DFT results

Q: What does r2SCAN meta-GGA give for tetragonal Cu4Au5In (space group P4/mmm, no. 123)?
A: The formation energy per atom is -0.1 eV per atom.